Task: estimate the DFT (r2SCAN) result for CoPd3GeSi3 (space group Pm, #6) (pressurized to 8 GPa).
Answer: density of states within about 0.2 eV of the Fermi level 0.258 states/eV per atom

Q: What does DFT (PBE) give for ScNbH2 (space group Pmmm, #47) (+1.2% biaxial strain parallel to (100))?
A: The lattice constant a is 3.049 Å, the lattice constant b is 3.126 Å, the lattice constant c is 4.975 Å, the density is 4.898 g/cm³, the mean distance to the nearest neighbour is 1.959 Å and the shortest distance from Sc to its first shell of neighbours is 2.029 Å.

Task: estimate the MACE-MPA-0 (machine-learned potential) result for Cd2Zn3Se3Te2 (space group R3m).
Answer: bulk modulus 43 GPa

Task: estimate the AM05 result for InGaAlAs3 (space group P3m1, #156).
Answer: shear modulus (Hill average) 35.85 GPa, Young's modulus (Hill average) 90.45 GPa, elastic constant C11 115.9 GPa, elastic constant C12 38.24 GPa and elastic constant C13 32.88 GPa

Task: estimate the DFT (LDA) result for MgZn2O3 (space group Imm2, #44).
Answer: volume 11.5 Å³/atom

Task: estimate the CHGNet 0.3.0 (machine-learned potential) result for a two-dimensional (2D) nanosheet of TaS2 (isotropic in-plane strain of -1.6%).
Answer: energy relative to the unstrained cell 5.157 meV/atom and mean in-plane stress, positive in tension -1.640 N/m

Q: What does GLLB-SC give for Sr2CP2Cl2 (space group C2/m) (-1% biaxial strain in the (001) plane)?
A: The hole mass (harmonic mean over directions) is 0.967 m_e.

Q: What does DFT (r2SCAN) give for NiAs-type BaO (+1% biaxial strain parallel to (0001))?
A: The energy relative to the unstrained cell is 2.094 meV/atom and the mean in-plane stress, positive in tension is 1.610 GPa.

Q: What does DFT (PBE) give for Ni (space group I4/mmm, #139)?
A: The density is 8.935 g/cm³, the mean distance to the nearest neighbour is 2.427 Å, the lattice constant a is 2.911 Å, the lattice constant c is 2.574 Å and the mean distance from the Ni site to its 14 nearest neighbours is 2.587 Å.
Experiment gives Ni (fcc, Fm-3m) a density of 8880 kg/m³.

Task: estimate the DFT (PBE) result for YGa6InN8 (space group C2/m, #12) (pressurized to 12 GPa).
Answer: volume 10.4 Å³/atom

Q: What does optB86b-vdW give for hexagonal close-packed Ru ((0001) in-plane biaxial strain of +2.25%, no out-of-plane cell relaxation)?
A: The calculated band gap is 0.00 eV.
Measurements on unstrained Ru (hexagonal, P63/mmc) find a band gap of 0 eV (a metal, no gap).

Q: What does DFT (PBE) give for CaGa2As2 (space group R-3m, #166)?
A: The volume is 23.7 Å³/atom.

Q: What does PBE+D3(BJ) give for MgCu3S4 (space group P4mm, #99) (pressurized to 12 GPa)?
A: The density of states within about 0.2 eV of the Fermi level is 0.315 states/eV per atom.

Task: estimate the DFT (PBEsol) result for ordered Cd0.5Zn0.5Te (space group P3m1, #156) ((0001) in-plane biaxial strain of +1.6%, no out-of-plane cell relaxation).
Answer: electron effective mass 0.07 m_e

Task: estimate the DFT (PBEsol) result for In2PAs (space group P-4m2) (+3% uniaxial strain along [001]).
Answer: lattice constant a 4.190 Å, lattice constant c 6.160 Å, density 5.153 g/cm³, mean distance to the nearest neighbour 2.585 Å, shortest distance from As to its first shell of neighbours 2.630 Å and longest distance from As to its first shell of neighbours 2.630 Å

Task: estimate the hybrid DFT (HSE06) result for a two-dimensional (2D) nanosheet of GaAlO3 (remark: doubtful).
Answer: electron affinity 6.58 eV